Crystal & System & Method & Nearest-neighbor C-Mo distance (shortest) [Å] & q_Bader(C solute) [e] & Carbon solute atomic volume from Voronoi tessellation [Å^3] \\
\hline
C atom occupying an interstitial site at the asymmetric Σ23 (5 -14 3)/(-5 -13 6) interface between bcc Mo grains misoriented by 40.5° & position 43 in the MLIP stability order of 82 sites (most stable = 1), coverage of 0.66 solute atoms per nm² & r²SCAN & 2.02 & -1.44 & 10.6 \\